Simulation summary

According to r2SCAN+rVV10//rev-vdW-DF2, CH3 adsorbed on Si/Ti-terminated Ti5Si3(0001) (1.44 nm² surface supercell) (remark: not checked against measurements; the surface itself rearranges; run without spin, with rev-vdW-DF2's change with spin added) has a mean adsorption energy per adsorbate (negative if bound) (11.8 per nm²) of -1.38 eV.

According to ωB97M-V//ωB97X-D3(BJ), the gas-phase dissociative ionization e⁻ + C2N2 → NCC + N⁺ + 2 e⁻ (parent molecule: cyanogen) has a thermochemical threshold energy at 0 K of 23.15 eV.

At the rev-vdW-DF2 level, the reaction MoO2(acac)2(g) + 4/3 AlH3(N(CH3)3)(g) → Mo(s) + 4/3 AlH2(acac)(g) + 4/3 N(CH3)3(g) + 10/3 CO(g) + 3 H2(g) (acac: acetylacetonate) (remark: this method missed its lab check, putting depositions too far uphill) shows an electronic reaction energy of 4.57 eV, a reaction free energy with each gas at 1 bar (200 °C) of -0.77 eV, a reaction free energy with each gas at 1 bar (300 °C) of -1.72 eV and a reaction free energy with each gas at 1 bar (400 °C) of -2.67 eV.

At the rev-vdW-DF2 on r2SCAN+rVV10 geometries level, Mo (single atom) / free-standing pristine 1L GaSe (remark: not checked against measurements; the top is a crossing of two electronic states; assumes that the spin changes freely) shows a barrier to pass through the sheet from its deepest site of 2.95 eV.

According to scalar-relativistic MP2, a neutral Tc atom interacting with a neutral La atom in vacuum (lowest electronic state found, classical scattering, repulsive part of the potential, vs. center-of-mass energy) (remark: not checked against measurements; far from CCSD(T), as second order isn't enough) has a momentum-transfer cross section (at 100 eV) of 5.02 Å² and a momentum-transfer cross section (at 300 eV) of 3.42 Å².

According to rev-vdW-DF2, the reaction Ti(N(CH3)2)4* → Ti(CH3NCH2)(N(CH3)2)3* + H* on Si-terminated TiSi(210) (axes b < c < a) has a C-H distance in the transition state (breaking bond) of 1.72 Å, a magnitude of the transition state's imaginary frequency (rigid slab) of 774 cm-1, a net Bader charge on the adsorbate in the transition state of -0.49 e and a zero-point correction to the forward barrier of -0.16 eV.

At the CCSD(T)//ωB97X-D3(BJ) level, the gas-phase dissociative electron attachment e⁻ + MeNO2 → NO2⁻ + CH3 (parent molecule: nitromethane) (remark: not checked against measurements) shows a thermochemical threshold energy at 0 K of 0.28 eV.

At the r2SCAN+rVV10 level, the reaction O-H* + HfCp(NMe2)3 → O-Hf(C5H5)(NMe2)2* + HNMe2 (first ligand exchange) on hydroxylated monoclinic ZrO2(001), with 7.5 bridging OH per nm² (1.07 nm² surface cell) shows a highest occupied level of the slab (before the step, relative to vacuum) of -7.09 eV, a lowest unoccupied level of the slab (before the step, relative to vacuum) of -2.70 eV, a highest occupied level of the slab (after the step, with any gaseous product gone, relative to vacuum) of -4.73 eV and a lowest unoccupied level of the slab (after the step, with any gaseous product gone, relative to vacuum) of -2.49 eV.

At the HISS level, F occupying the oxygen site in amorphous 5:1:6 In-Ga-Zn oxide (O site, original bond lengths Zn–O 1.97 Å, In–O 2.05 Å, In–O 2.12 Å, Zn–O 2.33 Å) (remark: a learned potential made the glass; not checked against measurements; one site in one model) shows a reaction energy of filling the O vacancy (negative if favourable) (from ½F2, charge 0 when empty and +1 when filled, Fermi level at the conduction band minimum) of -4.28 eV and a reaction energy of filling the O vacancy (negative if favourable) (from ½F2, charge +2 when empty and +1 when filled, Fermi level at the conduction band minimum) of -4.68 eV.

According to transition-state theory on HSE06-D3(BJ)//r2SCAN+rVV10, pyrrole adsorbed on amorphous Si3N4 with 4.3 NH2 and 4.3 NH per nm² (1.16 nm² cell, gas at 10 Pa) (remark: not checked against measurements; one patch of a glass that a learned potential made; the slab has a lower form) has a log10 of the equilibrium fractional coverage by the intact molecule, ignoring reactions (250 °C) of -4.5.

According to r2SCAN on r2SCAN+rVV10 geometries, a surface Si atom (bonded to 4 Ni and Si, and to C of the adsorbate; 0.2 Å above the adsorbate-free surface's top heavy atom; one of 2 alike) beside reacted GaEt3 (split into C2H5Ga (on Ni) and 2 × C2H5 (on Si)) on bare NiSi(010), in the setting Pnma, whose b is the shortest axis (coverage 0.89 per nm²) (remark: the thin slab distorts; the surface is metastable, as it has a lower form; other products may be lower) has a Bader charge of Si (ground state) of 0.92 e, a Bader charge of Si (with the core hole, counting its charge) of -0.05 e and a range of the initial-state Si 2p3/2 shifts over the like atoms (highest less lowest) of 0.11 eV.

At the ωB97M-V//ωB97X-D3(BJ) level, the gas-phase ligand exchange Pt(acac)2 + AlCl3 → Pt(acac)Cl + Al(acac)Cl2 (acac: acetylacetonate) (remark: not checked against measurements) shows an activation enthalpy at 298 K (from separated reactants, singlet path) of 8.9 kJ/mol.